Within HSE06-D3(BJ)//r2SCAN+rVV10, the reaction Si2H6(g) → SiH3* + SiH3* (dissociative adsorption; SiH3 goes to the Si atom and SiH3 to the Sn atom) at the two atoms of one dimer (bare Si and bare Sn) on otherwise H-covered Si(001)-2×1 (2.36 nm² cell) (remark: r2SCAN+rVV10 missed its lab check on barriers; one fragment hasn't reached its own site; other bonds change too) is found to have a reverse barrier of 0.46 eV.
The etch step (*O)3Ti(OH) + HF(g) → (*O)3TiF + H2O(g) (HF replacing OH; Ti in place of the reacting Si atom) on α-cristobalite SiO2 cut along the (101) plane and hydroxylated to 4.9 Q³ Si–OH groups per nm² (1.63 nm² cell) was studied in rev-vdW-DF2//r2SCAN+rVV10 (remark: r2SCAN+rVV10 missed its lab check on barriers; a higher saddle may lie on the way; the saddle covers only a later part of the step; the saddle covers only part of the step), where its reverse barrier (from the adsorbed products) equals 0.20 eV.